DFT results

Compound, Symmetry, Case, Method, Remark, Result
Si, -, "scandium in an interstitial position (Sc_{i}), M_tot = 1 μ_B at q = +2, M_tot = 2 μ_B at q = +1", r²SCAN, the spin is unsure; such values missed their lab check, emission linewidth at 0 K for electron capture by the +2 charge state 0.08 eV; emission FWHM at 0 K for hole capture in charge state +1 0.09 eV
beta-Si3N4, P63/m, "Nb on Si's site, net spin 1 μB at charge 0 and 2 μB at charge -1", HSE, such values missed their lab check, emission linewidth at 0 K for electron capture by the 0 charge state 0.52 eV; emission FWHM at 0 K for hole capture in charge state -1 0.52 eV
m-HfO2, -, "palladium dopant on a hafnium site (Pd_{Hf}), M_tot = 0 μ_B at q = 0, M_tot = 1 μ_B at q = -1", HISS, the host also self-traps holes; such values missed their lab check, emission FWHM at 0 K for hole capture in charge state -1 0.58 eV
4H-SiC, #186, "platinum dopant on a silicon site (Pt_{Si}), Si(h) site, total magnetization 2 μ_B (q = 0) and 3 μ_B (q = -1)", HISS, the spin is unsure; such values missed their lab check, emission linewidth at 0 K for electron capture by the 0 charge state 0.39 eV; emission FWHM at 0 K for hole capture in charge state -1 0.36 eV
α-quartz SiO2, #154, "complex formed by hydrogen in an interstitial position and fluorine in an interstitial position (H_{i}–F_{i}), M_tot = 1 μ_B at q = -1, M_tot = 0 μ_B at q = -2", HSE, one charge is never the lowest (negative U); the pair isn't bound at some charges; such values missed their lab check, emission FWHM at 0 K for hole capture in charge state -2 0.68 eV
HfZrO4, #7, "platinum dopant on a hafnium site (Pt_{Hf}), M_tot = 1 μ_B at q = -1, M_tot = 0 μ_B at q = -2, metastable state at q = -1", HISS, such values missed their lab check, emission linewidth at 0 K for electron capture by the -1 charge state 0.60 eV
wurtzite GaN, P63mc, "K on Ga's site, net spin 1 μB at charge -1 and 0 μB at charge -2", HSE, such values missed their lab check, emission linewidth at 0 K for electron capture by the -1 charge state 0.41 eV; emission FWHM at 0 K for hole capture in charge state -2 0.35 eV
wurtzite AlN, P63mc, "Zr on Al's site, net spin 1 μB at charge 0 and 2 μB at charge -1", HISS, such values missed their lab check, emission FWHM at 0 K for hole capture in charge state -1 0.51 eV
zinc-blende SiGe, -, "silicon vacancy (V_{Si}), alloy with ordered site occupancy, spin-only moment 3 μ_B at charge state -1, 2 μ_B at charge state -2", HSE, the spin is unsure; such values missed their lab check, emission linewidth at 0 K for electron capture by the -1 charge state 0.05 eV; emission FWHM at 0 K for hole capture in charge state -2 0.11 eV
alpha-Al2O3, R-3c, "Rh on Al's site, net spin 1 μB at charge -1 and 2 μB at charge -2", r²SCAN, such values missed their lab check, emission FWHM at 0 K for hole capture in charge state -2 0.70 eV